Computed values

When an M-phase (P21/c) HfO$_{2}$ (101) film with 8 layers of metal ions and vacuum on both sides (H$_{2}$O adsorbed on both faces, 3 per 41 Å² on each) is calculated with r2SCAN+rVV10 (remark: not checked against measurements), the spacing between cation layers 1 and 2 (counted from the surface, mean of both faces) is 1.587 Å, the spacing between cation layers 2 and 3 (counted from the surface, mean of both faces) is 1.726 Å, the spacing between cation layers 3 and 4 (counted from the surface, mean of both faces) is 1.664 Å and the spacing between cation layers 4 and 5 (counted from the surface, mean of both faces) is 1.694 Å.